Computed values

Q: What does optB86b-vdW give for monoclinic HfSe2SnTe2 (space group C2/m)?
A: The average DOS within approximately ±0.4 eV of the Fermi level is 0.200 states/eV per atom.

Task: estimate the LDA result for tetragonal ruthenium aluminide (space group P4/mmm).
Answer: average DOS within approximately ±0.4 eV of the Fermi level 0.736 states/eV per atom and maximum phonon frequency at Γ (simulation cell) 368.4 cm⁻¹

Task: estimate the N12 result for trigonal PtSTe (space group P3m1).
Answer: average DOS within approximately ±0.4 eV of the Fermi level 0.298 states/eV per atom

Task: estimate the r2SCAN result for orthorhombic B4NbV (space group Pmma) (2/2 superlattice).
Answer: average DOS within approximately ±0.4 eV of the Fermi level 0.412 states/eV per atom

Task: estimate the LDA result for monoclinic Ag3In3Se5Te (space group Cm).
Answer: average DOS within approximately ±0.4 eV of the Fermi level 0.368 states/eV per atom and mixing energy relative to AgInSe2 and AgInTe2 in the R-3m structure 7.550 meV per atom

Task: estimate the LDA result for La2Co4Sb3As (space group Amm2).
Answer: average DOS within approximately ±0.4 eV of the Fermi level 0.851 states/eV per atom, spin polarization around the Fermi energy -33.38 % and largest on-site spin moment 0.748 μB

Task: estimate the HSE06 result for tetragonal C2MoNbV2 (space group P4mm).
Answer: average DOS within approximately ±0.4 eV of the Fermi level 0.400 states/eV per atom

Task: estimate the PBEsol result for monoclinic In10NP (space group P2/m) (in the unit cell of Y10PN).
Answer: average DOS within approximately ±0.4 eV of the Fermi level 0.469 states/eV per atom

Q: What does LDA give for monoclinic S2Se3Sn4Te3 (space group Cm)?
A: The average DOS within approximately ±0.4 eV of the Fermi level is 0.319 states/eV per atom.

Task: estimate the r²SCAN+D3(BJ) result for monoclinic Hf2SeTe3 (space group Cm).
Answer: average DOS within approximately ±0.4 eV of the Fermi level 0.162 states/eV per atom and mixing energy relative to HfSe2 and HfTe2 in the P-3m1 structure 7.497 meV per atom

Q: What does MS-PBEl give for tetragonal GeNb2Si7W2 (space group I4mm)?
A: The average DOS within approximately ±0.4 eV of the Fermi level is 0.241 states/eV per atom.

Q: What does optB88-vdW give for orthorhombic CoMnNi4 (space group Pmm2)?
A: The average DOS within approximately ±0.4 eV of the Fermi level is 1.406 states/eV per atom, the spin polarization around the Fermi energy is -29.36 % and the largest on-site spin moment is 2.952 μB.